First-principles data

With WC, we obtain for TaRhCoZn (F-43m) (+2.4% biaxial strain in the (110) plane) (remark: doubtful: the smearing may have much effect on the result) a magnetization M of 0.03 μB per atom.